B3LYP-D4/C-PCM predicts that intermediate 2 of the aqueous In(OH)$_2$(H$_2$O)-PH$_2$ + HF reaction (In-P bond breaking, cluster model of InP) (4 further explicit waters, etchant at 1 mol/L, a path on which the metal first binds the new group; at this point: with the bond whole and a new group other than water on the metal) has an internuclear distance of the scissile In–P bond to the leaving group of 2.771 Å, a length of the new In-F bond of 2.122 Å and a bond angle between the newly attached and departing groups of 178 degrees.